According to SevenNet-l3i5 (machine-learned potential), ordered CrS0.5Se0.5 [P4mm] (remark: doubtful: it includes the strain energy of another functional's geometry) has a formation energy of -0.38 eV/atom.
At the r2SCAN level, PtCo3Ti2Si2 [Pm] shows a formation energy of -0.38 eV/atom.